When Fe on Ge's site in rutile GeO2 (P42/mnm) (net spin 4 μB at charge 0 and 5 μB at charge -1, in a metastable form at charge 0) is calculated with HISS (remark: this method missed its lab check), the (0/−) thermodynamic transition level above the valence band edge is 1.17 eV and the (0/−) thermodynamic transition level below the conduction band edge is 3.87 eV.
We ran r2SCAN+rVV10 on an S atom (bonded to 4 Mo of the surface) of reacted SO2 (split into 2 × O (on Mo) and S (on Mo)) on uncovered (110) face of molybdenum (coverage 0.89 per nm²) (remark: other products may be lower) and found that its shortest S(adsorbate)–Mo(surface) bond length is 2.38 Å, its S-Mo bond length to surface (max) is 2.82 Å and its height relative to the topmost heavy atom of the surface before adsorption is 1.7 Å.
When BH₂Br + H₂ → BH₃ + HBr (gas-phase protonolysis) is calculated with r2SCAN-D4//ωB97X-D3(BJ) (remark: the same calculation in ωB97M-V missed its lab check on activation energies; the saddle lies below the separated products), the activation enthalpy ΔH‡ at 298 K for the singlet pathway from isolated reactants is 75.0 kJ/mol.
When the gas-phase reaction Sc(Me-amd)3 → Sc(Me-amd)2(CH3) + CH3NCNCH3 (Me-amd: N,N'-dimethylacetamidinate) is calculated with transition-state theory on r2SCAN-D4//PBE0-D3(BJ) with Lindemann falloff (remark: the same calculation in ωB97M-V missed its lab check on main-group rates; the saddle lies below the separated products; a bond opens before this saddle, over an unknown barrier), the lg(k_upper / s⁻¹) at 300 °C, 100 Pa of N₂ is -6.9.
When the dissociation of adsorbed NiCl₂ into adsorbed NiCl and Cl on CH₃-precovered Al/Ni-terminated NiAl(110) (7.5 CH₃/nm²) (0.94 nm² cell) is calculated with harmonic transition-state theory on RPBE//rev-vdW-DF2 (remark: the layer rearranges into a higher form than its reference, and a lower one may exist; the layer has a lower arrangement that the search missed; the saddle has no imaginary mode on a rigid slab; the barrier may be too low, as DFT didn't follow the whole path), the log10 of the forward rate constant in s⁻¹ at 200 °C is 8.8, the log10 of the forward rate constant in s⁻¹ at 300 °C is 9.5 and the log10 of the forward rate constant in s⁻¹ at 400 °C is 10.0.
When a Ba substitutional on Hf paired with the H interstitial in baddeleyite-type hafnium oxide (charge -1, atom: O with 1 H at 0.98 Å, 2 Hf at 2.16 to 2.20 Å, 1 O at 2.56 Å and 1 Ba at 2.61 Å, 1.0 Å from the defect) is calculated with PBEsol ΔSCF on r2SCAN geometries (remark: such values missed their lab check), the O 1s core-level shift relative to the same site in the perfect crystal is 1.40 eV and the ΔEB(O 1s) relative to the perfect-crystal O site average is 1.16 eV.
We ran r2SCAN on HSE06 geometries on antisite In on the P sublattice in zinc-blende indium phosphide (F4̄3m, #216) (charge -1, spin 1/2, about Cs symmetry, nucleus: P with 4 In at 2.54 to 2.57 Å, 4.32 Å from the atom with the most spin) and found that its ∫(ρ↑ − ρ↓) dV over the atom's Voronoi cell is 0.039 electrons.
When a Zn atom (bonded to 4 O; 3.78 Å from the defect) at interstitial H (charge -1; as H on metal; nearest metals Ga at 1.6 Å, Ga at 3.3 Å, Ga at 3.4 Å, Ga at 3.5 Å and Ga at 3.5 Å) in amorphous gallium zinc oxide with an atomic Ga:Zn ratio of 2:1 is calculated with DFT-r2SCAN (remark: not checked against measurements; a learned potential made the glass; usually not the lowest form at this charge; without the cell's charged background, about 0.2 eV higher per unit of positive charge; with the core hole its sign may differ), the initial-state chemical shift of the Zn 1s binding energy from its mean in the defect-free film is 0.17 eV and the defect-induced initial-state shift in the Zn 1s binding energy of the same atom is 0.04 eV.
We ran transition-state theory on PBEsol with r2SCAN+rVV10's prefactor on a single Zr atom adsorbed on Al(100) (remark: the same calculation in r2SCAN+rVV10 missed its lab check on barriers) and found that its adatom hop rate per path along the easy diffusion direction at 25 °C is 50 s⁻¹, its adatom hop rate per path along the easy diffusion direction at 100 °C is 7500 s⁻¹, its adatom hop rate per path along the easy diffusion direction at 250 °C is 2.3e+06 s⁻¹ and its adatom hop rate per path along the easy diffusion direction at 400 °C is 5.4e+07 s⁻¹.
When the reaction Zr(N(CH3)2)3(Cp)* + H* → Zr(N(CH3)2)2(Cp)* + HN(CH3)2* on Al-terminated D023-ZrAl3(110) is calculated with rev-vdW-DF2 (remark: this method puts whole depositions too far uphill), the ΔE of reaction with adsorbates at infinite separation is -1.45 eV.
We ran r2SCAN ΔSCF on an O atom (neighbours Ga at 1.89 Å (which has 4 O), Ga at 1.93 Å (4 O), Zn at 2.04 Å (4 O), Zn at 2.12 Å (4 O); 2.56 Å from the defect) at an O vacancy holding one H (charge +1; as H on metal; the missing O was bonded to 2 Ga and 1 Zn; nearest metals Ga at 1.7 Å, Zn at 2.2 Å, Ga at 2.9 Å, Ga at 3.0 Å and Zn at 3.3 Å) in a-InGaZnO (In:Ga:Zn = 1:2:1) (remark: not checked against measurements; a learned potential made the glass; includes a lasting rearrangement of the glass; without the cell's charged background, about 0.2 eV higher per unit of positive charge) and found that its O 1s core-level binding energy shift relative to the O average in the defect-free film is 1.13 eV.
We ran DFT (LDA) on 6-layer WS₂ with the layer registry AbA/BcB/CaC/BcB/CaC/AbA (sites lettered from the bottom, anions in capitals) (remark: not checked against measurements) and found that its lattice constant set equal to that of the freestanding monolayer is 3.131 Å, its dipole potential step (upper vacuum relative to lower vacuum) is -239.3 mV and its out-of-plane 2D polarization (positive upward) is -2.119 pC/m.